Computed values

formula, case, functional, remark, band position (harmonic approximation) [1/cm], harmonic wavenumber with deuterium substituted for hydrogen [1/cm]
alpha-cristobalite SiO2 (101) surface carrying 4.9 × 10¹⁴ single silanols/cm², "band of the torsion of OH bonded to Sn (one mode per cell) at the reacting site before the step Sn-O-H* + HfCl4 → Sn-O-HfCl3* + HCl (earlier: SnCl4 binds at O-H and loses Cl as HCl, then H2O replaces the grafted group's Cl with OH, releasing HCl (three times)), cell area 1.6 nm²", r²SCAN+rVV10, "such values missed their lab check in r2SCAN+rVV10; less sure, as it couples to atoms that were held", 422, 308